Formula  Space group  experiment  Functional  Refractive index in r2SCAN  Birefringence in r2SCAN
CsMgF3  Pm-3m  -  r2SCAN, on the structure from HSE06, of the electrons alone, at long wavelengths  1.537  0.000
half-Heusler lithium zinc phosphide  -  -  r2SCAN, on the structure from HSE06, of the electrons alone, at long wavelengths  2.968  0.000
GaSiP  Imm2  -  r2SCAN, on the structure from HSE06, of the electrons alone, at long wavelengths  3.276  0.122
calcium cyanate (CaC2O2N2)  R3c  -  r2SCAN, on the structure from HSE06, of the electrons alone, at long wavelengths  1.759  0.302
PbCO3  R-3c  PbCO3 (cerussite, Pnma): refractive index = 2.08 (at 589 nm), size of the birefringence = 0.274 (single crystal, natural gem mineral)  r2SCAN, on the structure from HSE06, of the electrons alone, at long wavelengths  1.907  0.213
stibioclaudetite (SbAsO3)  P21/c  -  r2SCAN, on the structure from r2SCAN+rVV10, of the electrons alone, at long wavelengths  2.069  0.212